Calculated properties

Ta4Pd (space group P-1) by PBEsol -> bulk modulus K 212 GPa
Ti8AgAuGa6 (space group I4/mmm) by MACE-MPA-0 (machine-learned potential) -> bulk modulus K 128 GPa
V2Fe3Pt3 (space group C222) by MACE-MPA-0 (machine-learned potential) -> bulk modulus K 195 GPa
HfSn4Se10 (space group P-3m1) by rVV10 -> bulk modulus K 34 GPa
TlAlSe2 (space group I4/mcm) by PBEsol -> bulk modulus K 34 GPa
LaNiAgSi2 (space group P4/nmm) by PBEsol -> bulk modulus K 123 GPa
Li2MnBr2Cl2 (space group Pmm2) by PBEsol -> bulk modulus K 24 GPa
Sr2AgPdNi4Au4 (space group C2) by MACE-MPA-0 (machine-learned potential) -> bulk modulus K 86 GPa
InGa3AlP5 (space group Cm) by PBEsol -> bulk modulus K 81 GPa
Ba2SrSi3O9 (space group R-3m) by rigid-ion Morse (force field) -> bulk modulus K 142 GPa
Cs2In2As2O (space group C2/m) by PBEsol -> bulk modulus K 27 GPa
Cs3H2F (space group Immm) by PBEsol -> bulk modulus K 14 GPa
GaAs (space group P42/mnm) by PBEsol -> bulk modulus K 65 GPa; vs experimental value: GaAs (zincblende, F-43m): bulk modulus 75.5 GPa (300 K)
LaLu3O6 (space group Cm) by MACE-MPA-0 (machine-learned potential) -> bulk modulus K 128 GPa
LaNiGeN (space group P4/nmm) by PBEsol -> bulk modulus K 139 GPa
PdNi2Si2 (space group P4/mbm) by r2SCAN -> bulk modulus K 203 GPa
Ti3MoRh2 (space group P4/mmm) by SevenNet-0 (machine-learned potential) -> bulk modulus K 172 GPa
MgSc2In (space group Pmmm) by PBEsol -> bulk modulus K 62 GPa
Ni5Si (space group Cmmm) by PET-OMat-S (machine-learned potential) -> bulk modulus K 208 GPa
Ir7Ga (space group Fm-3m) by HSE06 -> bulk modulus K 359 GPa
HfCuGeSi (space group P4/nmm) by PBEsol -> bulk modulus K 140 GPa
Hf2ScPt2Ag3 (space group Amm2) by r2SCAN -> bulk modulus K 127 GPa
ScCrO4 (space group I41/amd) by PBEsol -> bulk modulus K 159 GPa
IrFe8 (space group I4/mmm) by PET-OMat-S (machine-learned potential) -> bulk modulus K 50 GPa